Simulation summary

At the HSE06-D3//r²SCAN+rVV10 level, Ti(OMe)4 adsorbed on α-cristobalite SiO2(101) with 4.9 single silanols per nm² (non-dissociative adsorption, θ = 0.61 nm⁻²) (remark: the same calculation in r2SCAN+rVV10 missed its lab check; counts from the monomer, though the vapour can be largely dimers) shows an adsorption energy E_ads (negative = exothermic) of -1.24 eV.
According to rev-vdW-DF2//r²SCAN+rVV10, isobutene adsorbed on hydroxylated α-Al2O3(0001), with 15.3 bridging OH per nm² (non-dissociative adsorption, θ = 0.73 nm⁻²) (remark: not checked against measurements) has an adsorption energy E_ads (negative = exothermic) of -0.45 eV.
According to ωB97M-V//r²SCAN+rVV10, HF adsorption complex on hydroxylated m-HfO2(-111) (2.3 terminal OH/nm², 2.3 bridging OH/nm², 2.3 H2O/nm²) (non-dissociative adsorption, θ = 0.76 nm⁻²) (remark: not checked against measurements; at best metastable, as a reacted form is lower in r2SCAN+rVV10) has an adsorption energy E_ads (negative = exothermic) of -0.71 eV.
According to RPBE//rev-vdW-DF2, surface-bound Al(CH3)ClI on aluminum-terminated Al3Ta(110) (remark: the same calculation in rev-vdW-DF2 missed its lab check) has an E_ads (negative if bound) of -1.18 eV and a reaction energy of formation from solid aluminum and the gases CH4, HCl, HI and H2 of -2.50 eV.
According to HSE06-D3//r²SCAN+rVV10, BF3 on an initially clean (100) surface of Si0.5Ge0.5 with tilted (buckled) dimers in a p(2×2) arrangement (non-dissociative adsorption, θ = 0.82 nm⁻²) (remark: the same calculation in r2SCAN+rVV10 missed its lab check; one random arrangement of the alloy; at best metastable, as a reacted form is lower in r2SCAN+rVV10) has an adsorption energy E_ads (negative = exothermic) of -0.31 eV.
According to r²SCAN+rVV10, GaMe3 adsorbed on hydroxylated wurtzite ZnO(0001), with 5.6 bridging OH per nm² (non-dissociative adsorption, θ = 0.92 nm⁻²) (remark: not checked against measurements; the slab has an unscreened polarization field; at best metastable, as a reacted form is lower in r2SCAN+rVV10; a bond of the surface opens) has an adsorption energy E_ads (negative = exothermic) of -1.72 eV.
At the rev-vdW-DF2 level, Cu(hfac)(vtms) adsorbed on Al-terminated θ-CuAl2(001) (hfac: hexafluoroacetylacetonate, vtms: vinyltrimethylsilane, SiC5H12) (remark: this method missed its lab check) shows an E_ads (negative if bound) of -3.35 eV and a formation energy (against Cu(s), CH4(g), SiH4(g), H2O(g), HF(g) and H2(g)) of 9.57 eV.
At the ωB97M-V//r²SCAN+rVV10 level, MeOH adsorbed on Si(110), with one H on each top Si atom (non-dissociative adsorption, θ = 0.80 nm⁻²) (remark: not checked against measurements) shows an adsorption energy E_ads (negative = exothermic) of -0.25 eV.
At the vdW-DF2 level, C2H6 adsorbed on Ru(0001), with a full layer of H in fcc hollows (coverage 0.99 per nm², intact) (remark: not checked against measurements) shows an adsorption energy E_ads (negative = exothermic) of -0.20 eV.
According to optB88-vdW//rev-vdW-DF2, Mo/N-terminated β-Mo2N(001) with adsorbed HCHO (remark: the same calculation in rev-vdW-DF2 missed its lab check) has an E_ads (negative if bound) of -2.27 eV and an E_form (ref. CH4(g), H2O(g), H2(g)) of -0.01 eV.
According to rev-vdW-DF2, imidazole adsorbed on bare W(110) (coverage 0.88 per nm², intact) (remark: the same calculation in r2SCAN+rVV10 missed its lab check) has an adsorption energy E_ads (negative = exothermic) of -2.52 eV.
According to vdW-DF2, 3-hexyne adsorbed on bare Mo(110) (non-dissociative adsorption, θ = 0.89 nm⁻²) (remark: the same calculation in r2SCAN+rVV10 missed its lab check) has an adsorption energy E_ads (negative = exothermic) of -2.73 eV.